Crystal, Case, Method, Remark, Initial-state In 1s binding-energy shift (relative to its element's mean in the defect-free film) [eV], Initial-state In 1s binding-energy shift (relative to the same atom without the defect) [eV]
amorphous InGaZnO₄ generated with a cooling rate of 3 K/ps, "In atom (bonded to 5 O; 3.38 Å from the defect) at an O vacancy holding one H (charge -1; as H on metal; the missing O was bonded to 2 In and 1 Zn; nearest metals In at 1.8 Å, In at 1.8 Å, Zn at 2.0 Å, Ga at 3.0 Å and Ga at 3.4 Å)", r2SCAN, "not checked against measurements; a learned potential made the glass; metals trap two of the electrons, and in HSE06 such forms are almost never as stable as charge +1; without the cell's charged background, about 0.2 eV higher per unit of positive charge; with the core hole its sign may differ", 0.14, -0.09